| Crystal | Symmetry | Case | Functional | Remark | Surface energy σ [J m-2] |
|---|---|---|---|---|---|
| Sr2Pt2Cd | Immm | (100) surface, 9.1 Å film | GGA-PBE | doubtful: it includes the strain energy of another functional's geometry | 0.7 |
| VRh₂Sn intermetallic | I4/mmm, No. 139 | (100)-oriented surface, 6.0 Å film | r²SCAN | doubtful: it includes the strain energy of another functional's geometry | 1.9 |
| rutile SnO₂ | - | (001)-oriented surface, 6.4 Å film | r²SCAN | - | 2.0 |
| MnP-type PtGe | Pnma, No. 62 | (100)-oriented surface, 11.5 Å film | DFT-LDA | doubtful: it includes the strain energy of another functional's geometry | 1.7 |
| ordered WGe₀.₅Si₁.₅ | Amm2, No. 38 | (010)-oriented surface, 6.9 Å film | SevenNet-l3i5 (machine-learned potential) | - | 1.6 |
| HfSnO4 | Cmmm | (100) surface, 13.5 Å film | GGA-PBEsol | - | 1.0 |
| ZrN (zirconium nitride) | P6₃/mmc, No. 194 | (10-10)-oriented surface, 8.2 Å film | GGA-PBEsol | - | 1.8 |
| ordered PtGe₀.₅Si₀.₅ | Pmma, No. 51 | (100)-oriented surface, 4.9 Å film | vdW-DF-C09 | doubtful: it includes the strain energy of another functional's geometry | 1.1 |
| YSc₂InN₄ (yttrium scandium indium nitride) | I4/mmm, No. 139 | (100)-oriented surface, 9.3 Å film | r²SCAN | - | 1.1 |
| ordered Mg₀.₅Zn₀.₅O | Cmmm, No. 65 | (010)-oriented surface, 3.9 Å film | GGA-PBE | - | 3.1 |
| ordered Ga₀.₂Al₀.₈P | I-4, No. 82 | (100)-oriented surface, 4.3 Å film | GGA-PBE | doubtful: it includes the strain energy of another functional's geometry | 1.2 |
| hexagonal close-packed Rh | - | (11-20)-oriented surface, 6.8 Å film | GGA-PBE | - | 2.4 |
| Al3As2Sb | P3m1 | (11-20) surface, 10.3 Å film | GGA-PBE | - | 0.6 |
| Co2GeSi | P21 | (100) surface, 9.1 Å film | GGA-PBE | - | 1.4 |
| TiVO₄ (titanium vanadium oxide) | Pmn2₁, No. 31 | (100)-oriented surface, 7.3 Å film | MACE-MPA-0 (machine-learned potential) | - | 1.2 |
| RuNiSi₄ (ruthenium nickel silicide) | P4/mmm, No. 123 | (101)-oriented surface, 9.6 Å film | GGA-PBE | - | 1.2 |
| 9R-ZnS | - | (11-20)-oriented surface, 3.7 Å film | PET-OMat-S (machine-learned potential) | - | 0.3 |
| anti-CdCl2-type Cs2O | R-3m | (11-20) surface, 10.3 Å film | r²SCAN+D4 | doubtful: it includes the strain energy of another functional's geometry | 0.3 |
| MnZn | Pm-3m | (110) surface, 6.2 Å film | GGA-PBEsol | - | 1.9 |
| rutile IrO₂ | - | (100)-oriented surface, 11.2 Å film | SevenNet-0 (machine-learned potential) | - | 1.1 |
| SrAl₂Si₂ (strontium aluminum silicide) | P-3m1, No. 164 | (10-11)-oriented surface, 13.1 Å film | PBE+D3 | doubtful: it includes the strain energy of another functional's geometry | 1.1 |
| Au₅CuSn₆ intermetallic | P-3m1, No. 164 | (10-10)-oriented surface, 11.2 Å film | PET-OMAD-S (machine-learned potential) | - | 0.7 |
| CdZnO2 | P3m1 | (11-20) surface, 10.1 Å film | r²SCAN | - | 0.8 |
| TaWMo intermetallic | Fmm2, No. 42 | (100)-oriented surface, 6.4 Å film | GGA-PBE | doubtful: it includes the strain energy of another functional's geometry | 3.6 |
| LaSbO₄ | Pbcn, No. 60 | (010)-oriented surface, 6.5 Å film | MACE-MPA-0+D3(BJ) (machine-learned potential) | - | 1.3 |
| SrSnP (strontium tin phosphide) | P4/nmm, No. 129 | (100)-oriented surface, 6.5 Å film | GGA-PBEsol | - | 0.7 |
| TiTaC2 | R-3m | (11-20) surface, 7.8 Å film | PET-OMat-S (machine-learned potential) | - | 3.3 |
| In₃Ga₂P₃As₂ | Imm2, No. 44 | (010)-oriented surface, 6.1 Å film | DFT-LDA | - | 0.8 |
| ordered W₀.₇₅Mo₀.₂₅ | Cmmm, No. 65 | (010)-oriented surface, 4.4 Å film | DFT-LDA | - | 3.4 |
| CoPdSi2 | P21/m | (010) surface, 9.9 Å film | AM05 | doubtful: it includes the strain energy of another functional's geometry | 1.9 |
| PtCoO2 | R-3m | (11-20) surface, 5.6 Å film | PET-OMat-S (machine-learned potential) | - | 1.4 |
| ordered MnGa₀.₅Al₀.₅ | Pmmm, No. 47 | (110)-oriented surface, 6.5 Å film | GGA-PBE | - | 1.5 |